DFT results

In4BSb5 (space group Imm2, No. 44), +1% biaxial strain parallel to (001), zero out-of-plane strain; r²SCAN; N(E) within ~0.2 eV of EF: 0.032 states/eV per atom; E_strain: 2.081 meV per atom; direction-averaged in-plane stress σip (positive for tension): 1.043 GPa
Ba2MgAlBO6 (space group R3m, No. 160); PBEsol; mean electronic dielectric constant ε∞: 3.700; mean long-wavelength refractive index: 1.924
Cu2HgSnTe2Se2 (space group Fmm2); PBEsol; volume per atom: 26.8 Å^3/atom
CdSe (space group Fm-3m); HSE06 (remark: doubtful); theoretical band gap Eg: 0.55 eV [experimental value: CdSe (P63mc): band gap = 1.7 eV (300 K)]